Calculations on gaseous AsH(OiPr)2 (name: diisopropoxyarsine) with G0W0@ωB97X-D3(BJ)//ωB97X-D3(BJ) yield a vertical ionization energy from occupied level 1 (counted from the HOMO, degenerate levels as one) of 9.7 eV, a vertical ionization energy from occupied level 2 (counted from the HOMO, degenerate levels as one) of 10.2 eV, a vertical ionization energy from occupied level 3 (counted from the HOMO, degenerate levels as one) of 10.4 eV, a vertical ionization energy from occupied level 4 (counted from the HOMO, degenerate levels as one) of 11.2 eV, a vertical ionization energy from occupied level 5 (counted from the HOMO, degenerate levels as one) of 11.9 eV and a vertical ionization energy from occupied level 6 (counted from the HOMO, degenerate levels as one) of 12.8 eV.

Calculations on gaseous BMeF2 (name: difluoro(methyl)borane) with G0W0@ωB97X-D3(BJ)//ωB97X-D3(BJ) yield a vertical ionization energy from occupied level 1 (counted from the HOMO, degenerate levels as one) of 13.4 eV, a vertical ionization energy from occupied level 2 (counted from the HOMO, degenerate levels as one) of 14.7 eV, a vertical ionization energy from occupied level 3 (counted from the HOMO, degenerate levels as one) of 14.8 eV, a vertical ionization energy from occupied level 4 (counted from the HOMO, degenerate levels as one) of 15.7 eV, a vertical ionization energy from occupied level 5 (counted from the HOMO, degenerate levels as one) of 15.9 eV and a vertical ionization energy from occupied level 6 (counted from the HOMO, degenerate levels as one) of 17.4 eV.

Calculations on gaseous CHI2 (name: diiodomethyl radical) with G0W0@ωB97X-D3(BJ)//ωB97X-D3(BJ) (remark: not checked against measurements) yield a vertical ionization energy from occupied level 1 (counted from the HOMO, degenerate levels as one) of 8.1 eV, a vertical ionization energy from occupied level 2 (counted from the HOMO, degenerate levels as one) of 9.8 eV, a vertical ionization energy from occupied level 3 (counted from the HOMO, degenerate levels as one) of 10.3 eV, a vertical ionization energy from occupied level 4 (counted from the HOMO, degenerate levels as one) of 11.2 eV, a vertical ionization energy from occupied level 5 (counted from the HOMO, degenerate levels as one) of 12.3 eV and a vertical ionization energy from occupied level 6 (counted from the HOMO, degenerate levels as one) of 13.0 eV.

With G0W0@ωB97X-D3(BJ)//ωB97X-D3(BJ), we obtain for gaseous SeMe(tBu) (name: (tert-butyl)(methyl)selenium) a vertical ionization energy from occupied level 1 (counted from the HOMO, degenerate levels as one) of 8.1 eV, a vertical ionization energy from occupied level 2 (counted from the HOMO, degenerate levels as one) of 10.2 eV, a vertical ionization energy from occupied level 3 (counted from the HOMO, degenerate levels as one) of 11.4 eV, a vertical ionization energy from occupied level 4 (counted from the HOMO, degenerate levels as one) of 12.2 eV, a vertical ionization energy from occupied level 5 (counted from the HOMO, degenerate levels as one) of 13.3 eV and a vertical ionization energy from occupied level 6 (counted from the HOMO, degenerate levels as one) of 13.8 eV.

With G0W0@ωB97X-D3(BJ)//ωB97X-D3(BJ), we obtain for gaseous MgHEt (name: ethylhydridomagnesium) a vertical ionization energy from occupied level 1 (counted from the HOMO, degenerate levels as one) of 8.8 eV.

With G0W0@ωB97X-D3(BJ)//ωB97X-D3(BJ), we obtain for gaseous C3F6 (name: hexafluoropropene) a vertical ionization energy from occupied level 1 (counted from the HOMO, degenerate levels as one) of 11.1 eV, a vertical ionization energy from occupied level 2 (counted from the HOMO, degenerate levels as one) of 14.7 eV, a vertical ionization energy from occupied level 3 (counted from the HOMO, degenerate levels as one) of 15.8 eV, a vertical ionization energy from occupied level 4 (counted from the HOMO, degenerate levels as one) of 16.2 eV, a vertical ionization energy from occupied level 5 (counted from the HOMO, degenerate levels as one) of 16.9 eV and a vertical ionization energy from occupied level 6 (counted from the HOMO, degenerate levels as one) of 17.3 eV.

With G0W0@ωB97X-D3(BJ)//ωB97X-D3(BJ), we obtain for gaseous GeCl4(PMe3) (name: tetrachloro(trimethylphosphine)germanium) a vertical ionization energy from occupied level 1 (counted from the HOMO, degenerate levels as one) of 9.8 eV, a vertical ionization energy from occupied level 2 (counted from the HOMO, degenerate levels as one) of 10.5 eV, a vertical ionization energy from occupied level 3 (counted from the HOMO, degenerate levels as one) of 11.1 eV, a vertical ionization energy from occupied level 4 (counted from the HOMO, degenerate levels as one) of 11.4 eV, a vertical ionization energy from occupied level 5 (counted from the HOMO, degenerate levels as one) of 11.9 eV and a vertical ionization energy from occupied level 6 (counted from the HOMO, degenerate levels as one) of 13.1 eV.

Calculations on gaseous HfCl2(NMe2) (name: dichloro(dimethylamido)hafnium) with G0W0@ωB97X-D3(BJ)//ωB97X-D3(BJ) (remark: not checked against measurements) yield a vertical ionization energy from occupied level 1 (counted from the HOMO, degenerate levels as one) of 7.0 eV, a vertical ionization energy from occupied level 2 (counted from the HOMO, degenerate levels as one) of 9.3 eV, a vertical ionization energy from occupied level 3 (counted from the HOMO, degenerate levels as one) of 11.6 eV, a vertical ionization energy from occupied level 4 (counted from the HOMO, degenerate levels as one) of 11.9 eV, a vertical ionization energy from occupied level 5 (counted from the HOMO, degenerate levels as one) of 12.0 eV and a vertical ionization energy from occupied level 6 (counted from the HOMO, degenerate levels as one) of 12.5 eV.

Calculations on gaseous BH(OMe) (name: hydrido(methoxo)boron) with G0W0@ωB97X-D3(BJ)//ωB97X-D3(BJ) (remark: not checked against measurements) yield a vertical ionization energy from occupied level 1 (counted from the HOMO, degenerate levels as one) of 8.1 eV, a vertical ionization energy from occupied level 2 (counted from the HOMO, degenerate levels as one) of 12.6 eV, a vertical ionization energy from occupied level 3 (counted from the HOMO, degenerate levels as one) of 13.1 eV, a vertical ionization energy from occupied level 4 (counted from the HOMO, degenerate levels as one) of 13.4 eV, a vertical ionization energy from occupied level 5 (counted from the HOMO, degenerate levels as one) of 14.1 eV and a vertical ionization energy from occupied level 6 (counted from the HOMO, degenerate levels as one) of 14.7 eV.

Calculations on gaseous WCl4(NH2) (name: amidotetrachlorotungsten) with G0W0@ωB97X-D3(BJ)//ωB97X-D3(BJ) (remark: not checked against measurements) yield a vertical ionization energy from occupied level 1 (counted from the HOMO, degenerate levels as one) of 8.6 eV, a vertical ionization energy from occupied level 2 (counted from the HOMO, degenerate levels as one) of 11.1 eV, a vertical ionization energy from occupied level 3 (counted from the HOMO, degenerate levels as one) of 11.1 eV, a vertical ionization energy from occupied level 4 (counted from the HOMO, degenerate levels as one) of 11.4 eV, a vertical ionization energy from occupied level 5 (counted from the HOMO, degenerate levels as one) of 11.7 eV and a vertical ionization energy from occupied level 6 (counted from the HOMO, degenerate levels as one) of 11.8 eV.

Calculations on gaseous Ge(allyl)Cl3 (name: (allyl)trichlorogermane) with G0W0@ωB97X-D3(BJ)//ωB97X-D3(BJ) yield a vertical ionization energy from occupied level 1 (counted from the HOMO, degenerate levels as one) of 10.1 eV, a vertical ionization energy from occupied level 2 (counted from the HOMO, degenerate levels as one) of 11.9 eV, a vertical ionization energy from occupied level 3 (counted from the HOMO, degenerate levels as one) of 12.0 eV, a vertical ionization energy from occupied level 4 (counted from the HOMO, degenerate levels as one) of 12.5 eV, a vertical ionization energy from occupied level 5 (counted from the HOMO, degenerate levels as one) of 13.3 eV and a vertical ionization energy from occupied level 6 (counted from the HOMO, degenerate levels as one) of 13.8 eV.

With G0W0@ωB97X-D3(BJ)//ωB97X-D3(BJ), we obtain for gaseous SiF(NH2)3 (name: triaminofluorosilane) a vertical ionization energy from occupied level 1 (counted from the HOMO, degenerate levels as one) of 9.8 eV, a vertical ionization energy from occupied level 2 (counted from the HOMO, degenerate levels as one) of 10.5 eV, a vertical ionization energy from occupied level 3 (counted from the HOMO, degenerate levels as one) of 11.0 eV, a vertical ionization energy from occupied level 4 (counted from the HOMO, degenerate levels as one) of 14.0 eV, a vertical ionization energy from occupied level 5 (counted from the HOMO, degenerate levels as one) of 14.0 eV and a vertical ionization energy from occupied level 6 (counted from the HOMO, degenerate levels as one) of 15.4 eV.

Calculations on gaseous Si(nPr)F3 (name: trifluoro(propyl)silane) with G0W0@ωB97X-D3(BJ)//ωB97X-D3(BJ) yield a vertical ionization energy from occupied level 1 (counted from the HOMO, degenerate levels as one) of 12.1 eV, a vertical ionization energy from occupied level 2 (counted from the HOMO, degenerate levels as one) of 12.8 eV, a vertical ionization energy from occupied level 3 (counted from the HOMO, degenerate levels as one) of 12.9 eV, a vertical ionization energy from occupied level 4 (counted from the HOMO, degenerate levels as one) of 14.3 eV, a vertical ionization energy from occupied level 5 (counted from the HOMO, degenerate levels as one) of 14.4 eV and a vertical ionization energy from occupied level 6 (counted from the HOMO, degenerate levels as one) of 15.3 eV.

Calculations on gaseous In(CF3)3 (name: tris(trifluoromethyl)indium) with G0W0@ωB97X-D3(BJ)//ωB97X-D3(BJ) yield a vertical ionization energy from occupied level 1 (counted from the HOMO, degenerate levels as one) of 11.4 eV.

With G0W0@ωB97X-D3(BJ)//ωB97X-D3(BJ), we obtain for gaseous Ge(iPr)Cl3 (name: trichloro(isopropyl)germane) a vertical ionization energy from occupied level 1 (counted from the HOMO, degenerate levels as one) of 11.0 eV, a vertical ionization energy from occupied level 2 (counted from the HOMO, degenerate levels as one) of 11.8 eV, a vertical ionization energy from occupied level 3 (counted from the HOMO, degenerate levels as one) of 12.4 eV, a vertical ionization energy from occupied level 4 (counted from the HOMO, degenerate levels as one) of 12.9 eV, a vertical ionization energy from occupied level 5 (counted from the HOMO, degenerate levels as one) of 13.0 eV and a vertical ionization energy from occupied level 6 (counted from the HOMO, degenerate levels as one) of 13.1 eV.

With G0W0@ωB97X-D3(BJ)//ωB97X-D3(BJ), we obtain for gaseous Ir(hfac)(cod) (name: (1,5-cyclooctadiene)(hexafluoroacetylacetonato)iridium) (remark: not checked against measurements) a vertical ionization energy from occupied level 1 (counted from the HOMO, degenerate levels as one) of 7.6 eV, a vertical ionization energy from occupied level 2 (counted from the HOMO, degenerate levels as one) of 8.2 eV, a vertical ionization energy from occupied level 3 (counted from the HOMO, degenerate levels as one) of 8.8 eV, a vertical ionization energy from occupied level 4 (counted from the HOMO, degenerate levels as one) of 10.0 eV, a vertical ionization energy from occupied level 5 (counted from the HOMO, degenerate levels as one) of 10.2 eV and a vertical ionization energy from occupied level 6 (counted from the HOMO, degenerate levels as one) of 11.5 eV.